Calculations on a hexagonal Ti3ZnN2(10-11) slab [P63/mmc, no. 194] (terminated by Ti over N, Zn (out of ZnN), Ti, Ti, Ti, N (out of ZnN) and N) with DFT (r2SCAN) yield an E_vac − EF of 3.34 eV. Calculations on Ca on Al's site next to Ca on Al's site in alpha-Al2O3 [R-3c] with PBE0 (remark: the host may rearrange around Ca_Al–Ca_Al(+2)) yield a binding energy Eb for (Ca_Al–Ca_Al)[2+] formed from Ca_Al[+] + Ca_Al[+] (positive means attraction) of 0.67 eV.